Computed values

Q: What does r²SCAN+rVV10 give for an orthorhombic (Pca2_1) Hf0.5Zr0.5O2(001) ferroelectric capacitor with O-terminated RuO2(100) electrodes at zero bias (8 cation planes thick, ordered alloy, rutile RuO2 strained to fit the film, abrupt single-domain model, polarization counted from cubic fluorite, with 1/2 H added for each outermost cation at its top interface, polarized toward the top interface, at the interface that the polarization points toward) (remark: not checked against measurements; an electrode reconstructed; the film reconstructed here)?
A: The areal density of O-H bonds is 2.5 per nm², the shortest length of O-H bonds is 0.98 Å and the mean length of O-H bonds is 0.99 Å.